InGaZnO4 (amorphous, quench rate = 3 K/ps), In atom (bonded to 5 O; 3.94 Å from the defect) at interstitial H (charge -1; as H on metal; nearest metals Zn at 1.5 Å, Ga at 2.5 Å, Ga at 2.7 Å, In at 2.9 Å and Ga at 3.0 Å)
functional: LAK on r2SCAN geometries
remark: such values missed their lab check, which had only other elements; a learned potential made the glass; usually not the lowest form at this charge; includes a lasting rearrangement of the glass
quadrupole coupling constant C_Q of ¹¹⁵In: 262 MHz

clean (110) surface of tungsten, reaction Ru(tmm)(CO)3 → C7H5O3Ru* + H* (by C-H scission; Ru(tmm)(CO)3 = tricarbonyl(trimethylenemethane)ruthenium), 1.13 nm² of surface per supercell
functional: r2SCAN+rVV10
C–H separation at the saddle point for the bond that breaks: 1.66 angstrom
lower limit on the imaginary-mode wavenumber at the TS: 819 1/cm
zero-point correction to the activation energy measured from the separated reactants: -0.33 eV

La-doped HfO2/SiO2 dielectric stack on the (001) surface of silicon, mean line of the regular O atoms inside the amorphous HfO2 in a stack
functional: PBEsol ΔSCF on HSE06 geometries
remark: one small model of the interface; includes this model's interface dipole
E_B(O 1s) relative to the Si VBM, calibrated with one experimental line: 530.49 eV

the gas-phase dissociative electron attachment e⁻ + Ir(Me-amd)(CO)2 → Ir(Me-amd)(CO)⁻ (rearranged) + CO, Me-amd: N,N'-dimethylacetamidinato
functional: PBE0-D3(BJ)//ωB97X-D3(BJ)
remark: not checked against measurements
0 K thermochemical limit for the reaction: 1.76 eV

Σ59 (553)[1-10] symmetric tilt grain boundary in CsCl-type NiAl
functional: LAK + Landauer transport
remark: the same calculation in r2SCAN missed its lab check on pure metals' clean boundaries
specific resistance: 0.861 fΩ m²
1 − T̄ (T̄ = mean electron transmission probability): 47.8 %
specific Landauer conductance (per unit area): 0.5549 ×10¹⁵ S/m²

polar orthorhombic (Pca21) ZrO2 with Mg on 3.12% of the cation sites and compensating vacancies on 1.56% of the O sites, (111) film at +2% biaxial strain, one quasi-random Zr31MgO63 cell, uniform polarization reversal with the polar and spacer layers swapping roles
functional: HSE06 on r2SCAN+rVV10 geometries
calculated energy gap (at the transition state): 5.38 eV

gas-phase silylation WH2Cp2 + SiH4 → WH2(SiH3)Cp + CpH
functional: transition-state theory with Eckart tunneling on ωB97M-V//ωB97X-D3(BJ)
remark: not checked against measurements; in ωB97M-V at 300 °C it's limited by the products' separation, so only an upper bound; a ground state's spin is unsure; needs a change of spin, so may be far slower; strong spin-orbit coupling is left out
log10(k_∞/cm³ molecule⁻¹ s⁻¹) at 100 °C on the singlet surface: -47.1
log10(k_∞/cm³ molecule⁻¹ s⁻¹) at 200 °C on the singlet surface: -38.2
log10(k_∞/cm³ molecule⁻¹ s⁻¹) at 300 °C on the singlet surface: -32.3
log10(k_∞/cm³ molecule⁻¹ s⁻¹) at 400 °C on the singlet surface: -28.4

cubic scandia [Ia-3], interstitial H, defect charge of +1
functional: r2SCAN
remark: such values missed their lab check
initial-state O 1s core-level binding-energy shift relative to the perfect crystal (single atom 3.4 Å from the defect center, lower value of the 2 inequivalent sites at that distance): 0.23 eV
initial-state chemical shift of the oxygen 1s binding energy, referenced to the perfect lattice, for the atom with the higher value of 2 distinct kinds lying 3.4 Å from the centre of the defect: 0.36 eV
O 1s binding energy shift relative to defect-free bulk in the initial-state approximation (single atom 3.8 Å from the defect centre): 0.36 eV
O 1s binding energy shift relative to defect-free bulk in the initial-state approximation (single atom 4.4 Å from the defect centre): 0.33 eV
O 1s binding energy shift relative to defect-free bulk in the initial-state approximation (single atom 5.4 Å from the defect centre): 0.33 eV

WN [Pm-3m], Cu on W's site, rich limits set by the pure elements or spontaneous vacancies, ignoring other compounds
functional: PBEsol on r2SCAN geometries
remark: not checked against measurements
dissolution energy of Cu from bulk Cu (W-rich): 3.21 eV
dissolution energy of Cu from bulk Cu (N-rich): 2.12 eV

(101)-oriented alpha-cristobalite SiO2 with 4.9 Q3 Si-OH surface sites per nm², band of the O-H stretch of weakly hydrogen-bonded OH bonded to Si (one mode per cell) at the reacting site before the step O-H* + Hf(NEtMe)4 → O-Hf(NEtMe)3* + HNEtMe, computational cell 1.6 nm² in area
functional: PBEsol
remark: not checked against measurements
IR band intensity per simulation cell (electric field along the surface normal): 15 km/mol

pristine ruthenium (0001) substrate, surface Ru atom (bonded to 9 Ru, and to P of the adsorbate; 0.1 Å above the adsorbate-free surface's top heavy atom) beside intact adsorbed PH3, at a coverage of 0.99/nm²
functional: RPBE ΔSCF on r2SCAN+rVV10 geometries
remark: its lab check passed, but had no case like this; at best metastable, as a reacted form is lower
Ru 3d5/2 core-level binding energy relative to E_F (calibrated against one experimental peak): 279.73 eV
ΔE_B(Ru 3d5/2) relative to the substrate line: -0.27 eV

the gas-phase addition MoO2Br2 + SiH4 → MoO(SiH3)(OH)Br2
functional: ωB97X-D3(BJ)
singlet TS entropy relative to isolated reactants (T = 298 K, p = 1 bar): -140.9 J/(mol K)
zero-point energy correction to the activation enthalpy from separated reactants (singlet pathway): 0.3 kJ mol⁻¹

[FeF2(H2O)4]⁰(aq), octahedral, S = 2
functional: B3LYP-D4/C-PCM with no outer waters
distance from the most positive H to its bonded O atom: 0.971 angstrom
zero-point vibrational energy: 256.4 kJ mol⁻¹
CN(Fe): 6

amorphous indium gallium zinc oxide with an atomic ratio of In:Ga:Zn = 2:1:2, O atom (bonded to 3 In and 1 Zn; 2.64 Å from the defect) at an O vacancy holding one H (charge +1; as H on metal; the missing O was bonded to 3 In and 1 Ga; nearest metals Ga at 1.8 Å, In at 2.4 Å, In at 2.5 Å, In at 2.5 Å and Ga at 3.6 Å)
functional: r2SCAN
remark: not checked against measurements; a learned potential made the glass; without the cell's charged background, about 0.2 eV higher per unit of positive charge; with the core hole its sign may differ
initial-state contribution to the O 1s binding energy shift from the average over O atoms in the defect-free film: 0.89 eV
O 1s binding energy shift in the initial-state approximation, relative to the same atom without the defect: 0.38 eV

hydroxylated (010)-oriented β-Ga2O3 surface with 5.8 × 10¹⁴ terminal and 5.8 × 10¹⁴ bridging OH per cm², band of the bend of OH bonded to two Ga (mixed with the bend of OH bonded to Ga; the 4th highest in wavenumber of 6 such; 2 modes per cell), computational cell 1.4 nm² in area
functional: r2SCAN+rVV10
remark: noisy force constants
contrib. of named motion to band: 74 %

monoclinic hafnia [P21/c], Y-on-Hf substitution, lowest-energy configuration for each charge state
functional: DD-r2SCAN
remark: not checked against measurements
lowest eigenvalue of the elastic dipole tensor in charge state -1, with the Fermi level at the VBM (positive for lattice expansion): 7.4 eV
intermediate principal component of the defect elastic dipole in charge state -1, Fermi energy at the valence-band maximum, positive for a defect that expands the host: 9.5 eV
largest principal value of the elastic dipole tensor in charge state -1 with the Fermi level at the VBM (positive for lattice expansion): 14.0 eV